Simulation summary

At the SCAN+rVV10 level, an As dopant on an O site in rhombohedral perovskite lanthanum aluminate (1 in 24) (remark: doubtful: it includes the strain energy of another functional's geometry) shows a substitution energy of 11.2 eV.
At the PET-OMat-S (machine-learned potential) level, a Li dopant on a Si site in xifengite (Fe<sub>5</sub>Si<sub>3</sub>) (1 in 12) shows a substitution energy of 2.0 eV.
According to r2SCAN, a Mg dopant on a Co site in Heusler NbCo<sub>2</sub>Al (1 in 16) has a substitution energy of 2.0 eV.
At the MACE-MPA-0 (machine-learned potential) level, Cd substituting for Al (site 1 of 3) in AgAl5 (P4/mmm) (1 in 20) shows a substitution energy of 0.6 eV.
At the PBEsol level, a Cd dopant on a Ga site in perovskite YGaO<sub>3</sub> (Pnma, no. 62) (1 in 8) shows a substitution energy of 4.4 eV.
At the r2SCAN level, a Sn dopant on a Ti site in Ti<sub>2</sub>VO<sub>5</sub> (titanium vanadium oxide) (C2/c, no. 15) (1 in 8) shows a substitution energy of 5.0 eV.
According to TM, a Se dopant on a Ge site in spinel nickel germanate (1 in 8) (remark: doubtful: it includes the strain energy of another functional's geometry) has a substitution energy of 4.6 eV.
According to LDA, a P dopant on a Sn site (next to 2 Ge, 1 Si and 1 Sn) in Sn<sub>3</sub>Ge<sub>3</sub>Si<sub>2</sub> (Pm, no. 6) (1 in 12) (remark: doubtful: it includes the strain energy of another functional's geometry) has a substitution energy of 0.1 eV.
At the PET-OMAD-S (machine-learned potential) level, Ga substituting for Si (site 4 of 6) in Si8CGe7 (Pmm2) (1 in 16) shows a substitution energy of 0.5 eV.
At the HSE06 level, a Sb dopant on a S site in KNa<sub>2</sub>PO<sub>3</sub>S (Cm, no. 8) (1 in 4) shows a substitution energy of 3.7 eV.
At the PET-OMat-S (machine-learned potential) level, C substituting for N (site 2 of 4) in In2AlN3 (R3) (1 in 24) shows a substitution energy of 3.2 eV.
According to r2SCAN, Ge substituting for Bi in Mg2Au3Bi (P4/mmm) (1 in 4) has a substitution energy of 0.5 eV.
At the r2SCAN level, Al substituting for Sn in Mg7Sn (I4/mmm) (1 in 9) shows a substitution energy of 0.5 eV.
At the r2SCAN level, a Rh dopant on a Ni site in nickel oxide (R-3m, no. 166) (1 in 14) (remark: doubtful: it includes the strain energy of another functional's geometry) shows a substitution energy of 2.9 eV.
At the PBEsol level, a vanadium dopant on a Ta site (site 3 of 4) in Ta<sub>4</sub>NbN<sub>5</sub> (tantalum niobium nitride) (Cm, no. 8) (1 in 12) shows a substitution energy of 0.2 eV.
According to SevenNet-0+D3(BJ) (machine-learned potential), P substituting for N (5-fold site) in Li4Sr3Ge2N6 (C2/m) (1 in 18) has a substitution energy of 0.7 eV.